Calculated properties

At the DFT-HSE06 level, LaYO2(O2) (P21/m) shows a computed bandgap of 5.42 eV.
According to r2SCAN+rVV10, BaIn4Te7 (Pmn21) has an incompressibility of 18 GPa.
At the G0W0@r2SCAN level, C3H8ON2F (P1) shows a computed lowest direct QP bandgap (G0W0, before subtracting the exciton binding energy) of 8.97 eV.
At the DFT-r2SCAN level, La3RuIn (Cmcm) shows a volume of 31.8 Å³/atom.